Simulation summary

Within HISS, Zn on Al's site near the interface of amorphous Al2O3 on amorphous InGaZnO4 (1.3 Å into the amorphous Al2O3 from interface 2, at a site bonded to 4 O) (remark: one site in one model; the same calculation in HSE06 missed its lab check) is found to have an E_t − E_v (0/-1), a-InGaZnO₄ of 1.52 eV.
Ga substituting for Si near the a-SiO₂/a-InGaZnO₄ interface (d = 1.9 Å from interface 1 into a-SiO₂, local coordination 4 × O) was studied in TASK (remark: one site in one model; the same calculation in HSE06 missed its lab check), where its E_t − E_v (0/-1), a-InGaZnO₄ equals 0.57 eV.
Zn substituting for Hf near the a-HfO₂/a-InGaZnO₄ interface (d = 0.5 Å from interface 2 into a-HfO₂, local coordination 8 × O) was studied in HSE (remark: one site in one model; involves a charge at which the stack's own anions bond to each other; not converged with the cell's size; this method missed its lab check), where its E_t − E_v (0/-2), a-InGaZnO₄ equals 1.84 eV, its E_C − E_t (0/-2, a-InGaZnO₄) equals 0.78 eV, its E_t − E_v (0/-2), a-HfO₂ equals 1.32 eV and its E_C − E_t (0/-2, a-HfO₂) equals 4.23 eV.